At the DD-PBE0 on HSE06 geometries level, a Ni dopant on a Si site (Ni_Si) in sinoite (Si2N2O) (-2 charge state, S = 1, near-C1 symmetry) shows a total spin-up minus spin-down population of the N atoms of 0.15 electrons, a total spin-up minus spin-down population of the Ni atoms of 1.77 electrons, a total spin-up minus spin-down population of the O atoms of 0.05 electrons and a total spin-up minus spin-down population of the Si atoms of 0.03 electrons.

At the PBEsol on HSE06 geometries level, a Si–N defect pair (Si_Zr–N_O) in m-ZrO2 (S = 1/2 center of charge +2 and roughly C1 symmetry, on the O site coordinated by 3 Zr at 2.09 Å on average) shows a total spin-up minus spin-down population of the N atoms of 0.67 electrons, a total spin-up minus spin-down population of the O atoms of 0.31 electrons, a total spin-up minus spin-down population of the Si atoms of 0.00 electrons and a total spin-up minus spin-down population of the Zr atoms of 0.02 electrons.

At the HSE06 level, a Ti–Si defect pair (Ti_Si–Si_N) in β-Si3N4 (+2 charge state, spin-3/2, at the N site with 3 Si neighbors at an average distance of 1.74 Å, near-Cs symmetry) (remark: the ground state is unsure) shows a total spin-up minus spin-down population of the N atoms of 0.35 electrons, a total spin-up minus spin-down population of the Si atoms of 0.49 electrons and a total spin-up minus spin-down population of the Ti atoms of 2.16 electrons.

At the PBEsol on HSE06 geometries level, N on O's site next to Na on Zn's site in wurtzite ZnO (space group P63mc) (charge +2, spin 1, about C1 symmetry) shows a total spin-up minus spin-down population of the N atoms of 1.06 electrons, a total spin-up minus spin-down population of the Na atoms of 0.01 electrons, a total spin-up minus spin-down population of the O atoms of 0.75 electrons and a total spin-up minus spin-down population of the Zn atoms of 0.18 electrons.

At the PBEsol on HSE06 geometries level, a N–N defect pair (N_O–N_O) in zircon (ZrSiO4) (charge state +1, total spin 1/2, approximate point group C1) (remark: a lower, rearranged state exists) shows a total spin-up minus spin-down population of the N atoms of 0.78 electrons, a total spin-up minus spin-down population of the O atoms of 0.13 electrons, a total spin-up minus spin-down population of the Si atoms of 0.04 electrons and a total spin-up minus spin-down population of the Zr atoms of 0.05 electrons.